Simulation summary

Crystal & Space group & System & expt. & Functional & Remark & Result \\
\hline
eta carbide (Fe$_{2}$C) & - & biaxially strained by +3% in the (100) plane, cell otherwise fixed & unstrained Fe2C (ε): saturation moment per atom = 1.15 μB & BLYP & - & magnetic moment 1.09 μ_B/atom \\
bismuth & P4/nmm, No. 129 & - & Bi (native bismuth, R-3m): density = 9.8 g/cm³ & PBEsol & - & a-axis lattice constant 4.547 Å; lattice constant c 3.229 Å; crystallographic density D$_{x}$ 10.40 g/cm³; avg. NN distance r$_{NN}$ 3.227 Å \\
CsCl-type MnZn & - & - & Mn0.50Zn0.50 (alloy, β1, CsCl type, Pm-3m): ordered moment = 3.4 μB (for Mn, canted, total Mn moment, neutron diffraction) & PBE & not the ground state & maximum spin magnetic moment on a single atom 2.955 Bohr magnetons; Drude plasma energy ħω_p averaged over directions 4.097 eV; orientation-averaged ρλ product 13.93 10⁻¹⁶ Ω m² \\
InBPSb & R3m, No. 160 & - & - & r2SCAN & - & calculated smallest direct gap 0.808 eV \\
Rb$_{3}$NbSe$_{4}$ & I$\bar{4}$2m, No. 121 & - & - & PBE & - & a-axis lattice constant 7.378 Å; lattice constant c 13.76 Å; crystallographic density D$_{x}$ 2.949 g/cm³; avg. NN distance r$_{NN}$ 2.797 Å; shortest Rb–neighbor distance in the first coordination shell 3.385 Å; longest Rb bond length in the first coordination shell 3.506 Å \\
ReMo₂S₃Se₃ & - & nanosheet, -0.75% in-plane biaxial strain & - & r2SCAN & - & avg. NN distance r$_{NN}$ 2.424 Å; out-of-plane distance between the outermost atoms 3.356 Å; shortest Se–neighbor distance in the first coordination shell 2.516 Å; longest Se bond length in the first coordination shell 2.540 Å \\
Ru$_{4}$GeC$_{3}$ & R3m, No. 160 & - & - & PBE & - & crystallographic density D$_{x}$ 8.226 g/cm³; avg. NN distance r$_{NN}$ 2.009 Å; a-axis lattice constant 6.194 Å; lattice constant c 9.350 Å; mean distance d$_{avg}$ of the 13 nearest atoms from the C site 2.850 Å \\
MnFe2Ni2 & P4/mmm & -2.25% uniaxial strain along [001] & - & MEAM (force field) & - & atomic volume 11.6 Å³ per atom \\
CoMnV$_{2}$O$_{7}$ & C2, No. 5 & -1.5% axial strain in the [010] direction & - & MACE-MPA-0 (machine-learned potential) & - & atomic volume 13.0 Å³ per atom \\
BaAl$_{2}$HfO$_{6}$ & P4/mmm, No. 123 & - & - & MACE-MPA-0 (machine-learned potential) & - & bulk modulus B 180 GPa \\
Ni$_{6}$GaAl & P4/mmm, No. 123 & ε$_{biax}$ = -1% in the (001) plane & - & PBEsol & - & strain perpendicular to the (001) plane 1.283 % \\
YScInN$_{3}$ & P3m1, No. 156 & [0001] axis strained by -3%, remaining dimensions unchanged & - & PBEsol & without LO-TO splitting & highest-frequency Γ mode without LO–TO splitting 604 cm^-1 \\